Calculations on Cs2RbFeCl6 [Fm-3m] with HSE06 hybrid DFT yield a calculated bandgap energy of 3.41 eV.